{"formula": "Ir2RuWO8", "sg": "Cmmm, #65", "case": "neutral O self-interstitial, 24-atom supercell, elemental reference states", "xc": "revTPSS", "remark": "doubtful: it includes the strain energy of another functional's geometry", "formation enthalpy [eV]": 2.66}